Computed values

[r2SCAN+rVV10] In2GeTe [I-42d]: magnetic moment = 0.00 μB per atom
[r²SCAN] rock-salt manganese mononitride, (1 1 0)-oriented surface: work function = 3.86 eV